DFT results

When orthorhombic Y₃Cu₄Ge₂Si₂ [Immm] is calculated with r2SCAN, the Ge 4p PDOS per atom integrated over occupied states is 3.4, the occupied Ge 4p band centre relative to E_F is -2.93 eV, the Si 3p PDOS per atom integrated over occupied states is 3.2 and the occupied Si 3p band centre relative to E_F is -2.94 eV.

We ran r2SCAN+rVV10 on monoclinic Na₂Cu₂Te₃ (sodium copper telluride) [C2/m] and found that its Cu 3d PDOS per atom integrated over occupied states is 9.8, its occupied Cu 3d band centre relative to E_F is -2.53 eV, its Te 5s PDOS per atom integrated over occupied states is 1.8, its occupied Te 5s band centre relative to E_F is -11.22 eV, its Te 5p PDOS per atom integrated over occupied states is 4.8 and its occupied Te 5p band centre relative to E_F is -2.70 eV.

When hexagonal intermetallic YZrPd₄Al₂ [P-6m2] is calculated with r2SCAN, the Y 4d PDOS per atom integrated over occupied states is 1.9, the occupied Y 4d band centre relative to E_F is -2.47 eV, the Zr 4d PDOS per atom integrated over occupied states is 2.8, the occupied Zr 4d band centre relative to E_F is -2.51 eV, the Pd 4d PDOS per atom integrated over occupied states is 9.3 and the occupied Pd 4d band centre relative to E_F is -3.71 eV.

When Mn2GaN [P63/mmc] is calculated with r2SCAN, the Mn 3d PDOS per atom integrated over occupied states is 5.5, the occupied Mn 3d band centre relative to E_F is -3.23 eV, the Ga 4s PDOS per atom integrated over occupied states is 1.2, the occupied Ga 4s band centre relative to E_F is -6.77 eV, the Ga 4p PDOS per atom integrated over occupied states is 2.4 and the occupied Ga 4p band centre relative to E_F is -3.90 eV.

When monoclinic intermetallic Mg₃Zn₂Ga₄ [C2/m] is calculated with r2SCAN, the Zn 3d PDOS per atom integrated over occupied states is 10, the occupied Zn 3d band centre relative to E_F is -7.95 eV, the Ga 4s PDOS per atom integrated over occupied states is 1.3, the occupied Ga 4s band centre relative to E_F is -6.79 eV, the Ga 4p PDOS per atom integrated over occupied states is 3.0 and the occupied Ga 4p band centre relative to E_F is -3.40 eV.

When monoclinic FrHCl₆ [C2/m] is calculated with r2SCAN+rVV10, the H 1s PDOS per atom integrated over occupied states is 0.5, the mean energy of the filled hydrogen 1s states measured from the valence band edge is -4.98 eV, the Cl 3p PDOS per atom integrated over occupied states is 5.2 and the mean energy of the filled chlorine 3p states measured from the valence band edge is -1.89 eV.

When hexagonal intermetallic CaPtBi [P6₃mc] is calculated with r2SCAN, the Pt 5d PDOS per atom integrated over occupied states is 9.3, the occupied Pt 5d band centre relative to E_F is -2.79 eV, the Bi 6s PDOS per atom integrated over occupied states is 1.8, the occupied Bi 6s band centre relative to E_F is -11.28 eV, the Bi 6p PDOS per atom integrated over occupied states is 3.9 and the occupied Bi 6p band centre relative to E_F is -2.95 eV.

When monoclinic Mo₃Al₂Si₄ (molybdenum aluminum silicide) [C2] is calculated with r2SCAN, the Mo 4d PDOS per atom integrated over occupied states is 5.6, the occupied Mo 4d band centre relative to E_F is -2.54 eV, the Al 3p PDOS per atom integrated over occupied states is 2.1, the occupied Al 3p band centre relative to E_F is -4.31 eV, the Si 3p PDOS per atom integrated over occupied states is 2.7 and the occupied Si 3p band centre relative to E_F is -4.17 eV.

When orthorhombic intermetallic Hf₄Fe₃Ni [Pmmm] is calculated with r2SCAN, the Hf 5d PDOS per atom integrated over occupied states is 3.1, the occupied Hf 5d band centre relative to E_F is -2.41 eV, the Fe 3d PDOS per atom integrated over occupied states is 6.9, the occupied Fe 3d band centre relative to E_F is -1.57 eV, the Ni 3d PDOS per atom integrated over occupied states is 8.8 and the occupied Ni 3d band centre relative to E_F is -2.58 eV.

We ran r2SCAN on LaPtSi [P-6m2] and found that its Si 3p PDOS per atom integrated over occupied states is 3.0 and its occupied Si 3p band centre relative to E_F is -2.75 eV.

When monoclinic CuHgUI₆ (copper mercury uranium iodide) [C2] is calculated with r2SCAN+rVV10, the Cu 3d PDOS per atom integrated over occupied states is 9.8, the occupied Cu 3d band centre relative to E_F is -1.84 eV, the Hg 5d PDOS per atom integrated over occupied states is 10, the occupied Hg 5d band centre relative to E_F is -6.95 eV, the U 6d PDOS per atom integrated over occupied states is 2.1 and the U 5f PDOS per atom integrated over occupied states is 3.1.

We ran r2SCAN on cubic intermetallic LaPdAg₄ [F-43m] and found that its Ag 4d PDOS per atom integrated over occupied states is 9.8 and its occupied Ag 4d band centre relative to E_F is -5.14 eV.

When tetragonal MgFeGe₄ (magnesium iron germanide) [I4/mcm] is calculated with r2SCAN, the Fe 3d PDOS per atom integrated over occupied states is 7.1, the occupied Fe 3d band centre relative to E_F is -2.00 eV, the Ge 4s PDOS per atom integrated over occupied states is 1.6, the occupied Ge 4s band centre relative to E_F is -8.30 eV, the Ge 4p PDOS per atom integrated over occupied states is 2.8 and the occupied Ge 4p band centre relative to E_F is -3.84 eV.

We ran r2SCAN on sarabauite (CaSb₁₀O₁₀S₆) and found that its Sb 5s PDOS per atom integrated over occupied states is 1.6, its mean energy of the filled antimony 5s states measured from the valence band edge is -7.08 eV, its Sb 5p PDOS per atom integrated over occupied states is 1.8, its mean energy of the filled antimony 5p states measured from the valence band edge is -3.57 eV, its O 2p PDOS per atom integrated over occupied states is 5.0 and its mean energy of the filled oxygen 2p states measured from the valence band edge is -3.72 eV.

We ran r2SCAN+rVV10 on triclinic CdC₂O₄·3H₂O [P-1] and found that its O 2p PDOS per atom integrated over occupied states is 4.9 and its mean energy of the filled oxygen 2p states measured from the valence band edge is -3.41 eV.

We ran r2SCAN+U on trigonal ZnCoMnF₆ (zinc cobalt manganese fluoride) [P-31c] and found that its Zn 3d PDOS per atom integrated over occupied states is 10, its mean energy of the filled zinc 3d states measured from the valence band edge is -4.55 eV, its Co 3d PDOS per atom integrated over occupied states is 7.1, its mean energy of the filled cobalt 3d states measured from the valence band edge is -2.56 eV, its Mn 3d PDOS per atom integrated over occupied states is 5.1 and its mean energy of the filled manganese 3d states measured from the valence band edge is -1.74 eV.

We ran r2SCAN on CaNiGeSi2 [I4mm] and found that its Si 3p PDOS per atom integrated over occupied states is 2.9 and its occupied Si 3p band centre relative to E_F is -4.12 eV.

When rhombohedral AgNbF₆ (silver niobium fluoride) [R-3] is calculated with r2SCAN, the Ag 4d PDOS per atom integrated over occupied states is 9.9, the mean energy of the filled silver 4d states measured from the valence band edge is -0.52 eV, the Nb 4d PDOS per atom integrated over occupied states is 2.2, the mean energy of the filled niobium 4d states measured from the valence band edge is -5.78 eV, the F 2p PDOS per atom integrated over occupied states is 5.5 and the mean energy of the filled fluorine 2p states measured from the valence band edge is -4.29 eV.

We ran r2SCAN+rVV10 on orthorhombic CsBaAs (cesium barium arsenide) [Pnma] and found that its Cs 5p PDOS per atom integrated over occupied states is 6.0, its mean energy of the filled cesium 5p states measured from the valence band edge is -9.61 eV, its Ba 5p PDOS per atom integrated over occupied states is 6.0, its mean energy of the filled barium 5p states measured from the valence band edge is -13.20 eV, its As 4s PDOS per atom integrated over occupied states is 1.8 and its mean energy of the filled arsenic 4s states measured from the valence band edge is -8.51 eV.

When FeV5(PO4)6 [P1] is calculated with r2SCAN+U, the O 2p PDOS per atom integrated over occupied states is 5.0 and the mean energy of the filled oxygen 2p states measured from the valence band edge is -4.72 eV.

We ran r2SCAN+rVV10 on monoclinic C₁₂H₄Cl₈CrN₂ [C2/c] and found that its Cr 3d PDOS per atom integrated over occupied states is 4.4, its mean energy of the filled chromium 3d states measured from the valence band edge is -3.49 eV, its C 2p PDOS per atom integrated over occupied states is 2.5, its mean energy of the filled carbon 2p states measured from the valence band edge is -5.28 eV, its N 2p PDOS per atom integrated over occupied states is 3.6 and its mean energy of the filled nitrogen 2p states measured from the valence band edge is -4.03 eV.

When rhombohedral BaMn(BO₃)₂ [R-3] is calculated with r2SCAN+U, the Ba 5p PDOS per atom integrated over occupied states is 5.9, the mean energy of the filled barium 5p states measured from the valence band edge is -10.18 eV, the Mn 3d PDOS per atom integrated over occupied states is 4.8, the mean energy of the filled manganese 3d states measured from the valence band edge is -3.89 eV, the B 2p PDOS per atom integrated over occupied states is 1.0 and the mean energy of the filled boron 2p states measured from the valence band edge is -4.38 eV.

We ran r2SCAN on Ba3Pd2Ge4 [C2/m] and found that its Ba 5p PDOS per atom integrated over occupied states is 6.0, its occupied Ba 5p band centre relative to E_F is -13.66 eV, its Pd 4d PDOS per atom integrated over occupied states is 9.4, its occupied Pd 4d band centre relative to E_F is -3.08 eV, its Ge 4s PDOS per atom integrated over occupied states is 1.6 and its occupied Ge 4s band centre relative to E_F is -8.33 eV.

We ran r2SCAN+rVV10 on C3H12BiCl3N6S3 [Cc] and found that its N 2p PDOS per atom integrated over occupied states is 4.0, its mean energy of the filled nitrogen 2p states measured from the valence band edge is -5.96 eV, its H 1s PDOS per atom integrated over occupied states is 0.5, its mean energy of the filled hydrogen 1s states measured from the valence band edge is -8.05 eV, its S 3p PDOS per atom integrated over occupied states is 4.4 and its mean energy of the filled sulfur 3p states measured from the valence band edge is -1.69 eV.

When defect chalcopyrite CdIn2Te4 [I-4] is calculated with r2SCAN+rVV10, the Cd 4d PDOS per atom integrated over occupied states is 10, the mean energy of the filled cadmium 4d states measured from the valence band edge is -8.33 eV, the In 5s PDOS per atom integrated over occupied states is 1.1, the mean energy of the filled indium 5s states measured from the valence band edge is -5.88 eV, the In 5p PDOS per atom integrated over occupied states is 1.8 and the Te 5s PDOS per atom integrated over occupied states is 1.8.

We ran r2SCAN+rVV10 on monoclinic C₇H₇FN₂S [P2₁/c] and found that its S 3p PDOS per atom integrated over occupied states is 4.5, its mean energy of the filled sulfur 3p states measured from the valence band edge is -1.14 eV, its F 2p PDOS per atom integrated over occupied states is 5.3 and its mean energy of the filled fluorine 2p states measured from the valence band edge is -6.16 eV.

We ran r2SCAN+rVV10 on trigonal Cs₃Li₂ScBr₈ (cesium lithium scandium bromide) [P-3m1] and found that its Cs 5p PDOS per atom integrated over occupied states is 6.0, its mean energy of the filled cesium 5p states measured from the valence band edge is -7.15 eV, its Sc 3d PDOS per atom integrated over occupied states is 1.6, its Br 4p PDOS per atom integrated over occupied states is 5.6 and its mean energy of the filled bromine 4p states measured from the valence band edge is -1.85 eV.

We ran r2SCAN on orthorhombic intermetallic Y₁₁In₉Ga₄ [Cmmm] and found that its Ga 4s PDOS per atom integrated over occupied states is 1.1, its occupied Ga 4s band centre relative to E_F is -6.52 eV, its Ga 4p PDOS per atom integrated over occupied states is 2.4 and its occupied Ga 4p band centre relative to E_F is -2.29 eV.

When orthorhombic Sr₂P₃ (strontium phosphide) [Pnna] is calculated with r2SCAN, the P 3p PDOS per atom integrated over occupied states is 4.0 and the occupied P 3p band centre relative to E_F is -3.43 eV.

When galaxite (MnAl₂O₄) is calculated with r2SCAN+U, the Mn 3d PDOS per atom integrated over occupied states is 5.2, the mean energy of the filled manganese 3d states measured from the valence band edge is -1.96 eV, the Al 3p PDOS per atom integrated over occupied states is 0.7, the mean energy of the filled aluminum 3p states measured from the valence band edge is -4.91 eV, the O 2p PDOS per atom integrated over occupied states is 5.2 and the mean energy of the filled oxygen 2p states measured from the valence band edge is -3.95 eV.

We ran r2SCAN+rVV10 on trigonal AlSnS₂ (aluminum tin sulfide) [P3m1] and found that its Al 3p PDOS per atom integrated over occupied states is 1.7, its Sn 5s PDOS per atom integrated over occupied states is 1.7, its occupied Sn 5s band centre relative to E_F is -6.09 eV, its Sn 5p PDOS per atom integrated over occupied states is 1.9, its occupied Sn 5p band centre relative to E_F is -2.96 eV and its S 3p PDOS per atom integrated over occupied states is 4.7.

When Ag2Au8In [C2/m] is calculated with r2SCAN, the Ag 4d PDOS per atom integrated over occupied states is 9.9, the occupied Ag 4d band centre relative to E_F is -4.47 eV, the Au 5d PDOS per atom integrated over occupied states is 9.7, the occupied Au 5d band centre relative to E_F is -4.44 eV, the In 5s PDOS per atom integrated over occupied states is 1.4 and the occupied In 5s band centre relative to E_F is -5.88 eV.